[B3LYP] HfGeO4 (Pmn21), vanadium substituting for hafnium, 1 out of 4 (remark: doubtful): calculated maximum bandgap in the neighbourhood of the Fermi energy = 2.977 eV
[DFT-PBE] K4PtNiH4 (P4/mmm) (remark: doubtful: it includes the strain energy of another functional's geometry): ΔHf = -0.12 eV/atom